V6FeRu in Pm-3 / r2SCAN / ΔHf: -0.18 eV/atom
Mn2Co in I4/mmm / r2SCAN / Mn 3d orbital occupancy per atom: 5.7 / centre of gravity of the occupied Mn 3d states with respect to the Fermi energy: -2.48 eV / Co 3d orbital occupancy per atom: 7.9 / centre of gravity of the occupied Co 3d states with respect to the Fermi energy: -1.80 eV